Calculated properties

the gas-phase dissociative electron attachment e⁻ + ScH(tBu)2 → ScH(tBu)⁻ + tBu was studied in PBE0-D3(BJ)//ωB97X-D3(BJ) (remark: not checked against measurements), where its reaction threshold energy from thermochemistry at 0 K equals 1.84 eV. Within r²SCAN+rVV10, the reaction CH3* → CH2* + H* (decomposition of an adsorbed fragment; the group's H moves to a surface Si atom that is bonded to its site) at the two atoms of one dimer (Si-CH3 and bare Si) on 3C-SiC(001)-2×1 with the rest of the surface covered by H (1.52 nm² slab cell) (remark: this method missed its lab check on barriers) is found to have an E_a of 2.31 eV and a reverse barrier of 1.76 eV. the reaction RhCl3* → RhCl2* + Cl* on Si-terminated MnP-type RhSi(011) (axes b < a < c) precovered with 20.2 Rh per nm² (1.58 nm² cell) was studied in rev-vdW-DF2 (remark: this method missed its lab check on clean surfaces' barriers; an adsorbed state may be short-lived; it may split as it lands; the saddle is mainly another motion than the bond's breaking), where its activation energy (E_a) relative to the adsorbed reactant state equals 0.21 eV. Within B3LYP-D4/C-PCM, intermediate 1 for oxidative attack of Br2 on the Al-N bond of AlCl2(H2O)-NH2 (AlN model cluster) in aqueous solution (3 further explicit waters, etchant at 1 mol/L, multistep oxidation; at this point: with the bond whole and no new group other than water on the metal) is found to have an Al(central)–N(leaving) bond length of 2.020 Å. A Sc-for-Sn substitution (Sc_Sn) in rutile tin dioxide (charge 0, spin 1/2, about Cs symmetry, nucleus: O with 2 Sn at 2.03 to 2.05 Å and 1 Sc at 2.09 Å, 2.95 Å from the atom with the most spin, mean of 2 alike) was studied in HSE06, where its ¹⁷O Fermi contact term equals -3.83 MHz, its axial component of the ¹⁷O hyperfine tensor, (A∥ − A_iso)/2 equals -4.23 MHz, its nuclear quadrupole coupling constant of ¹⁷O equals 5.01 MHz, its η_EFG equals 0.70, its Voronoi spin population of the atom equals 0.022 electrons and its atomic s spin population ρ_s (PAW sphere) equals 0.001 electrons. the reaction N2O* → NO* + N* on Mo(110) precovered with 2.9 (CH3)3CN per nm² (1.75 nm² cell) was studied in harmonic transition-state theory on rev-vdW-DF2 (remark: this method missed its lab check on clean surfaces' barriers; an adsorbed state may be short-lived; it may split as it lands), where its log10(k_1/s⁻¹), forward step, T = 200 °C equals 12.9, its log10(k_1/s⁻¹), forward step, T = 300 °C equals 12.9 and its log10(k_1/s⁻¹), forward step, T = 400 °C equals 12.9. gaseous Rh(NH2)3 (name: triamidorhodium) was studied in binary-encounter-Bethe (BEB) theory on Hartree-Fock orbitals with an ωB97M-V threshold (remark: not checked against measurements), where its ⟨σ_ion v⟩ for Maxwellian electrons at kT_e = 2 eV equals 5.6e-16 m³/s, its ⟨σ_ion v⟩ for Maxwellian electrons at kT_e = 3 eV equals 3.6e-15 m³/s, its ⟨σ_ion v⟩ for Maxwellian electrons at kT_e = 5 eV equals 2e-14 m³/s and its ⟨σ_ion v⟩ for Maxwellian electrons at kT_e = 10 eV equals 9.6e-14 m³/s. Ge/Ti co-substituted Pca2₁ ZrO2 (Ge on 6.25% of cation sites, Ti on 6.25% of cation sites) (no applied stress, one SQS realization with cell contents Zr28Ge2Ti2O64) was studied in HSE06 (remark: not checked against measurements; the polar phase is strongly distorted), where its unit-cell dimension a equals 5.339 Å, its unit-cell edge b equals 5.013 Å and its cell length c equals 5.067 Å. Within ωB97M-V/SMD//B3LYP-D4 with 12 explicit outer waters and a learned potential's vibrations, the aqueous conversion of [Cd(C3H4N2)2(H2O)4]²⁺ (octahedral, singlet, ligand bound by 2 ring N, protonated at ring N ×2) to [Cd(C3H4N2)2(H2O)5]²⁺ (pentagonal bipyramidal, singlet, ligand bound by 2 ring N, protonated at ring N ×2) (balanced by liquid water; ligand, in any protonation state: imidazole) (remark: not checked against measurements; unsure by about 10 kJ/mol) is found to have a standard Gibbs energy difference (products − reactants) at 25 °C of 14.0 kJ/mol. the protolytic elimination of H2 from SiH(CH3)3 + HBr to form SiBr(CH3)3 in the gas phase was studied in ωB97M-V//ωB97X-D3(BJ), where its κ_Eckart (highest TS, 100 °C) equals 1.2, its κ_Eckart (highest TS, 200 °C) equals 1.1, its κ_Eckart (highest TS, 300 °C) equals 1.1 and its κ_Eckart (highest TS, 400 °C) equals 1.1. isolated Ta_ad on Pt(111) (biaxial tension, ε = 3%) was studied in PBEsol (remark: the same calculation in r2SCAN+rVV10 missed its lab check on metal adatoms), where its energy of adsorption from the free atom (negative for stable adsorption) equals -9.290 eV. A Ta-for-Mg substitution (Ta_Mg) in magnesium zinc selenide (MgZn3Se4) in P-43m, no. 215 (atomically ordered alloy) was studied in r²SCAN with HSE06 band edges (remark: spin-orbit coupling matters here, and is left out; less sure for a partly filled d or f shell; an unsure finite-size correction; the host's gap may be too narrow), where its (3+/2+) level relative to the valence band maximum equals 0.69 eV and its (3+/2+) level's depth below the conduction band minimum equals 1.95 eV. Within PBEsol ΔSCF on r²SCAN+rVV10 geometries, a C atom (in C9H17N2Zr; bonded to 3 H and N; one of 4 alike) of the adsorbed product of the step O-H* + ZrCp(NMe2)3 → O-Zr(C5H5)(NMe2)2* + HNMe2 on a-Ta2O5 (4.7 OH/nm²) (adsorbate coverage of 0.79 per nm²) (remark: not checked against measurements; one small patch, and a learned potential made the glass; the surface is metastable, as it has a lower form; the product may have lower forms) is found to have a C 1s core-level shift (CLS) referenced to C with 3 H and one N as bonded neighbors in an isolated ZrCp(NMe2)3 molecule of -0.23 eV. Within r²SCAN, a vanadium interstitial defect in rutile germanium dioxide in P42/mnm, no. 136 (minimum-energy geometry along the jump path) (remark: not checked against measurements) is found to have a ΔV_rel (q = +3, E_F = E_V) of 20.5 Å3 and a relaxation volume (charge state +3, electron reservoir at the CBM) of 45.2 Å3. Within r²SCAN on HSE06 geometries, the Na–Al complex (Na_i–Al_Si) in alpha-quartz silica (charge +1, spin 1/2, about C1 symmetry, nucleus: Si with 4 O at 1.60 to 1.62 Å, 3.57 Å from the atom with the most spin) (remark: HSE06, which gave the structure, may spread the hole too far; the isotropic part lacks core polarization) is found to have a ²⁹Si isotropic hf coupling (A_xx + A_yy + A_zz)/3 of 12.2 MHz and an anisotropic HF interaction constant b for ²⁹Si (defined by A∥ = a + 2b) of -0.39 MHz. Within r²SCAN on r²SCAN+rVV10 geometries, the reaction Si-C + CH3OH → Si-OCH3 + H-C of one molecule with one Si-C bond in amorphous SiBCN containing 8 atomic percent hydrogen (modeled as Si28B24N54C8H10) (at one 1.77 Å bond picked for a low product, with the attacked Si bonded to 2 N and 1 C, and the leaving C to 1 B and 2 Si at angles of 110° and 117° to the bond) (remark: the same calculation in r2SCAN+rVV10 missed its lab check on reaction energies; the glass is a bond-switching model; other bonds change too; this glass's gap and easiest reactions may be those of defects; the molecule splits at another bond first; the attacked bond doesn't fully break) is found to have a ΔE_rxn (vs. free molecule + empty glass, negative = favourable) of -2.64 eV. gaseous BaF2 (name: barium difluoride) was studied in binary-encounter-Bethe (BEB) theory on G0W0 levels//ωB97X-D3(BJ) (remark: not checked against measurements; too low, as an outer core shell is left out), where its σ_ion (total, electron impact, 100 eV) equals 6.38 Å², its σ_ion (total, electron impact, 200 eV) equals 5.45 Å², its σ_ion (total, electron impact, 500 eV) equals 3.43 Å² and its σ_ion (total, electron impact, 1000 eV) equals 2.14 Å². Within optB88-vdW//rev-vdW-DF2, the elementary step CCF3* + * → CCF2* + F* on Ir(100) (remark: the same calculation in rev-vdW-DF2 missed its lab check) is found to have an activation energy (E_a) relative to the adsorbed reactant state of 1.02 eV. the gas-phase ligand substitution of ReCl5 with SiH3N(CH3)2, giving Re(N(CH3)2)Cl4 and releasing SiH3Cl was studied in ωB97M-V//ωB97X-D3(BJ) (remark: not checked against measurements; strong spin-orbit coupling is left out), where its activation enthalpy at 298 K relative to the separated reactants on the triplet surface equals -15.9 kJ/mol. the reaction Rh(EtCp)(CO)2* → Rh(cyclo[C(CHCH3)CHCHCHCH])(CO)2* + H* on Rh(111) precovered with 5.7 NH per nm² (simulation cell of 1.57 nm² in the surface plane) was studied in rev-vdW-DF2 (remark: this method missed its lab check on clean surfaces' barriers), where its activation energy (E_a) relative to the adsorbed reactant state equals 0.78 eV, its E_TS relative to the gas-phase reactant equals -1.69 eV and its transition-state destabilisation relative to the clean surface, both energies referenced to the gas (positive = less stable) equals 1.16 eV. Within rev-vdW-DF2, the reaction Ni(Cp)* + H* → Ni* + CpH* on Al-terminated NiAl(100) (remark: the saddle is only one stage's, and another may be higher; DFT didn't follow the whole path) is found to have a Ni-C bond length in the transition state (breaking bond) of 3.57 Å, a d(C–H) at the transition state for the incipient bond of 1.11 Å, a magnitude of the TS imaginary frequency with the slab atoms held fixed of 69 cm-1, a net Bader charge on the adsorbate in the activated complex of -3.56 e and a ZPE correction to the forward barrier of 0.05 eV. The reaction MoF6 → MoF5* + F* (dissociative adsorption) on clean (-111) facet of monoclinic HfO2 (1.31 nm² slab cell) was studied in r²SCAN+rVV10, where its zero-point vibrational energy (ZPVE) correction to the adsorption energy of the reactant before it reacts equals 0.05 eV. the gas-phase dissociative ionization e⁻ + RhCp(CO)(thf) → RhCp(CO)⁺ + THF + 2 e⁻ (thf: tetrahydrofuran) was studied in ωB97M-V//ωB97X-D3(BJ) (remark: not checked against measurements), where its reaction threshold energy from thermochemistry at 0 K equals 7.72 eV. Within LDA, an SnS-type monolayer of SiSe (in a form that is relaxed from a start with the two planes slid opposite ways, and the metals close together between the chalcogens, on the polar form's lattice) (remark: not checked against measurements; the gap closes away from the polar form, so it's sensitive to the k-mesh; the gap closes, so it's sensitive to the k-mesh) is found to have a relative energy E_rel with the polar configuration as reference of -675.86 meV per 4-atom cell. Within r²SCAN, an O atom (bonded to 2 In and 1 Ga; 2.40 Å from the defect) at an O vacancy (charge +2; the missing O was bonded to 2 Ga; nearest metals Ga at 1.9 Å, Ga at 2.7 Å, Ga at 2.8 Å, In at 2.8 Å and Ga at 3.1 Å) in amorphous In-Ga oxide (In:Ga = 1:2) (remark: not checked against measurements; a learned potential made the glass; without the cell's charged background, about 0.2 eV higher per unit of positive charge; with the core hole its sign may differ) is found to have an initial-state O 1s core-level binding energy shift relative to the O average in the defect-free film of -0.45 eV and a ΔE_B(O 1s, initial state) with respect to the same site in the defect-free cell of -0.13 eV. The reaction O-H* + (O)2AlMe* → (O)3Al* + CH4 (later ligand exchange; following O-H* + AlMe3 → O-AlMe2* + CH4 and then O-H* + O-AlMe2* → (O)2AlMe* + CH4; the grafted Al is bonded to two O and one OH of the surface) on hydroxyl-terminated α-Al2O3(0001), 15.3 bridging OH per nm² (1.37 nm² slab cell) was studied in transition-state theory on r²SCAN+rVV10 (remark: this method missed its lab check on barriers), where its common logarithm of the reaction rate constant over the barrier (s⁻¹) at T = 100 °C equals 0.4, its common logarithm of the reaction rate constant over the barrier (s⁻¹) at T = 200 °C equals 3.0, its common logarithm of the reaction rate constant over the barrier (s⁻¹) at T = 300 °C equals 4.8 and its common logarithm of the reaction rate constant over the barrier (s⁻¹) at T = 400 °C equals 6.0. the protolytic elimination of C2H6 from Ga(C2H5)2(OH) + H2O to form Ga(C2H5)(OH)2 in the gas phase was studied in ωB97X-D3(BJ), where its Δ_rS(298 K, 1 bar) equals -1.8 J/(mol K) and its ΣZPE(products) − ΣZPE(reactants) equals 6.2 kJ/mol. Within r²SCAN, an extra Co atom in amorphous Nb2O5 (mean over cells' lowest sites) (remark: not checked against measurements; a learned potential made the glass; an electronic state is unsure) is found to have a (2+/1+) level relative to the valence band maximum of 2.82 eV. Sr adatom on free-standing single-layer 1T-PtSe2 with a V_Pt monovacancy was studied in r²SCAN+rVV10 (remark: this method missed its lab check; the atom pulls one of the sheet's from its place), where its saddle-point energy for passing through, measured from the free-atom limit equals -3.76 eV, its E_f of the penetration transition state (μ_Sr = bulk Sr) equals -1.78 eV and its energy of the penetration transition state referenced to the adatom on the pristine sheet equals -0.98 eV. An O atom (of a hydroxyl; neighbours Zn at 1.90 Å (which has 4 O), Zn at 1.95 Å (4 O), Zn at 2.03 Å (5 O); H at 1.032 Å; 1.03 Å from the defect) at interstitial H (charge +1; as a hydroxyl; nearest metals Zn at 2.3 Å, Zn at 2.4 Å, Zn at 2.5 Å, Ga at 2.6 Å and In at 2.9 Å) in amorphous InGaZnO4 generated with a cooling rate of 3 K/ps (broadening of 1 eV, energy axis shifted so the ZnO peak matches experiment) was studied in LAK with a full core hole on r²SCAN geometries (remark: such values missed their lab check; a learned potential made the glass; includes a lasting rearrangement of the glass), where its O K-edge absorption onset at a cross section of 0.25 Mb equals 533.58 eV, its spectral centroid E_c of the oxygen K-edge absorption in the range 528 to 548 eV equals 540.02 eV, its O K-edge NEXAFS peak position (1st of 4) equals 538.1 eV, its absorption peak position E_peak at the O K edge (peak 2 of 4) equals 540.2 eV, its energy position of peak 3 of 4 in the O K-edge absorption spectrum equals 541.6 eV and its photon energy of the 4th of 4 absorption maxima at the oxygen K edge equals 545.8 eV. Sc adatom on a free-standing 1H-WS2 monolayer with a nearest-neighbour S divacancy in the top layer (transition-state structure for through-plane migration across the sheet) was studied in r²SCAN+rVV10, where its height above the mid-plane of the sheet equals 0.46 Å, its Sc Bader charge equals 1.35 e, its Hirshfeld spin population of Sc, N↑ − N↓ equals 0.23 μ_B, its total magnetization equals 1 μ_B, its minimum Sc–W separation equals 2.47 Å and its minimum Sc–S separation equals 2.48 Å. H loss from Si3H8* to give SiH3SiHSiH3* and H* on the Si-terminated (10-12) facet of TaSi2 already carrying 15.7 F adatoms per nm² (simulation cell of 1.53 nm² in the surface plane) was studied in rev-vdW-DF2 (remark: the layer has a lower arrangement that the search missed; the surface itself rearranges; counts from the reactant's rearranged layer; the top may be too high, as its layer is in a higher form than the reactant's; the search may have missed a lower arrangement of the layer; may include a further rebuilding of the surface), where its Si-H bond length in the transition state (breaking bond) equals 2.18 Å, its magnitude of the TS imaginary frequency with the slab atoms held fixed equals 983 cm-1, its net Bader charge on the adsorbate in the activated complex equals 0.03 e and its ZPE correction to the forward barrier equals -0.04 eV.